PBEsol predicts that a (112̄0) slab of ordered SnSi₁.₅Ge₀.₅C₂ (R3m) (6.8 Å thin film) has a surface energy of 1.40 J/m2.
PBEsol predicts that a (112̄0) slab of lithium indium oxide (R3̄m) (4.8 Å thin film) has a surface energy of 1.51 J/m2.
WC predicts that a (001) slab of BaLa₂HfO₆ (P2₁/c) (4.4 Å thin film) (remark: doubtful: it includes the strain energy of another functional's geometry) has a surface energy of 1.36 J/m2.
LDA gives a (001) slab of cubic dititanium carbide (4.3 Å thin film) a surface energy of 2.29 J/m2.
PBE predicts that a (111) slab of nickel disilicide (Fm3̄m) (12.4 Å thin film) (remark: doubtful: it includes the strain energy of another functional's geometry) has a surface energy of 1.01 J/m2.
PBEsol predicts that the (110) surface of zinc-blende AlAs (F-43m) (4.1 Å film) has a surface energy of 0.67 J/m2.
PBEsol gives a (010) slab of ordered Hf₀.₅Ti₀.₅O₂ (P2₁2₁2) (10.1 Å thin film) a surface energy of 1.30 J/m2.
LDA gives a (001) slab of rutile-type molybdenum dioxide (5.4 Å thin film) a surface energy of 1.63 J/m2.
SevenNet-0 (machine-learned potential) predicts that a (112̄0) slab of ordered Ga₀.₅Al₀.₅Sb (R3m) (8.6 Å thin film) has a surface energy of 0.40 J/m2.
PET-OMat-S (machine-learned potential) gives a (112̄0) slab of PdGa₂Al₂Ge (R3m) (6.4 Å thin film) a surface energy of 0.69 J/m2.
PBEsol predicts that the (010) surface of Fe3Co2 (Fmmm) (7.9 Å film) has a surface energy of 2.68 J/m2.
MACE-MPA-0 (machine-learned potential) gives a (010) slab of CrTiHfN₃ (Imm2) (6.5 Å thin film) a surface energy of 1.27 J/m2.
LDA predicts that a (110) slab of Fe₂PtNi (Pmmm) (4.2 Å thin film) (remark: doubtful: it includes the strain energy of another functional's geometry) has a surface energy of 2.43 J/m2.
LDA gives a (110) slab of Heusler LiPd₂Ga (10.5 Å thin film) (remark: doubtful: it includes the strain energy of another functional's geometry) a surface energy of 1.47 J/m2.
vdW-DF-cx predicts that a (112̄0) slab of PbSnSSe (R3m) (6.3 Å thin film) (remark: doubtful: it includes the strain energy of another functional's geometry) has a surface energy of 0.66 J/m2.
PBEsol predicts that the (010) surface of HfTa2Nb2C5 (Imm2) (6.7 Å film) has a surface energy of 1.76 J/m2.